## Fe3Ir (P4/mmm, No. 123), ε_biax = +3.6% in the (001) plane, all other strains zero
DFT-PBEsol results
average nearest-neighbor distance ⟨dNN⟩: 2.577 Å
min. Fe–1NN distance: 2.577 Å
longest Fe–X distance (X = first-shell neighbor): 2.577 Å